DFT results

[DFT (PBE)] monoclinic MgZn2O3 in Cm, #8: density = 4.561 g/cm³, mean distance to the nearest neighbour = 1.995 Å, lattice constant a = 17.08 Å, lattice constant b = 3.298 Å, lattice constant c = 5.250 Å, β of the conventional cell = 90.00 °